[ωB97M-V/C-PCM//B3LYP-D4] the aqueous cleavage of the Si-N bond of SiF2-NH in the ring SiF2NH(SiH2NH) (a cluster model of silicon nitride) by HF with H3O⁺, 3 further explicit waters, etchant at 1 mol/L, its parts already together, associative path (remark: this method missed its lab check; rough, as its top isn't a saddle; ωB97M-V's Si-N barriers are far below those from measured etch rates): Gibbs free energy of activation ΔG‡ at 25 °C for the greatest climb from the reactants or any previously reached minimum = 23.9 kJ/mol, log10(k_Eyring/s⁻¹) per bond at 25 °C with 1 mol/L pre-associated etchant = 8.6
[r2SCAN meta-GGA] a-In-Ga-O (cation ratio In:Ga = 1:2), Ga atom (bonded to 4 O; to 5 O without the defect; 3.11 Å from the defect) at interstitial H (charge -1; as a hydroxyl; nearest metals Ga at 2.4 Å, In at 2.6 Å, Ga at 2.7 Å, Ga at 2.8 Å and Ga at 3.1 Å) (remark: not checked against measurements; a learned potential made the glass; metals trap two of the electrons, and in HSE06 such forms are almost never as stable as charge +1; includes a lasting rearrangement of the glass; without the cell's charged background, about 0.2 eV higher per unit of positive charge; with the core hole its sign may differ): initial-state ΔBE(Ga 1s) vs. the Ga mean in the defect-free film = 0.16 eV, initial-state Ga 1s core-level binding energy shift relative to the same atom in the defect-free structure = 0.03 eV
[r2SCAN meta-GGA] a-Ga-Zn-O (cation ratio Ga:Zn = 1:5), Zn atom (bonded to 4 O; 3.62 Å from the defect) at an O vacancy holding one H (charge -1; as H on metal; the missing O was bonded to 2 Ga and 1 Zn; nearest metals Ga at 1.4 Å, Ga at 1.6 Å, Zn at 1.7 Å, Zn at 3.2 Å and Zn at 3.3 Å) (remark: such values missed their lab check; a learned potential made the glass; it may ionize in a larger cell; metals trap two of the electrons, and in HSE06 such forms are almost never as stable as charge +1): ⁶⁷Zn quadrupolar coupling constant C_Q = 21.9 MHz, quadrupole asymmetry parameter η = 0.51
[PBEsol on HSE06 geometries] alpha-aluminium oxide (R-3c), C_{O}-Y_{Al}, charge 0, spin 1, about C1 symmetry, nucleus: Al with 5 O at 1.84 to 2.02 Å and 1 C at 2.10 Å, 2.1 Å from the atom with the most spin (remark: the isotropic part lacks core polarization): a_iso(²⁷Al) = 32.0 MHz, ²⁷Al anisotropic hyperfine constant b (A∥ = a + 2b) = 5.30 MHz
[rev-vdW-DF2//r2SCAN+rVV10] F-adsorbed Si(111) (θ = 7.8 F/nm², clean starting surface: 2×2 with adatoms and rest atoms), removal of one surface atom as SiF2(g), in-plane supercell area: 1.53 nm2 (remark: not checked against measurements; a rebuilt layer, which a real surface needn't reach; an upper bound): ΔE_rem (minimum over sites found, any ligands supplied by the surface) = 1.98 eV
[r2SCAN+rVV10] isolated Pt(ads) on biaxially strained Au(111) (ε = −3%, compressive): adatom–Au bond length (shortest) at the lowest-barrier diffusion transition state = 2.59 Å, height h at the TS of the most favorable hop, above the top atom of the clean surface = 1.89 Å, QTAIM (Bader) charge at the saddle point of the lowest-barrier hop = -0.13 e, adatom spin moment magnitude (Hirshfeld) at the lowest-barrier hopping saddle point = 0.00 Bohr magnetons
[r2SCAN meta-GGA] Ni substituting for Si at the Σ5 (310)[001] symmetric tilt grain boundary in fluorite CoSi2, solute on the Si site 1.1 Å away from the interface plane, boundary area of 0.89 nm² per solute atom (remark: not checked against measurements): segregation energy from substitutional solution in the CoSi2 bulk (negative when the solute is bound) = -0.58 eV
[r2SCAN+rVV10] HfO2 (Pca2₁) doped with Ti at 6.25% of the cation sublattice, epitaxially strained to the (001) plane of the polar phase at 0% biaxial strain, in its own lowest-energy orientation, single Hf30Ti2O64 SQS: effective coordination number around Ti = 6.0, average bond distance of Ti to its bonded neighbors = 2.021 Å, effective coordination number around Hf = 6.8, average bond distance of Hf to its bonded neighbors = 2.129 Å, effective coordination number around O = 3.4, average bond distance of O to its bonded neighbors = 2.120 Å